Calculated properties

Task: estimate the PBEsol result for Rh8Al5Ga3 in P1, no. 1.
Answer: volume 13.7 Å³ per atom

Q: What does EV93 give for Sb at the Bi position in Zr2BiAs in P63/mmc, no. 194 (1 of 8 replaced)?
A: The density of states within about 0.4 eV of the Fermi level is 0.348 states/eV per atom.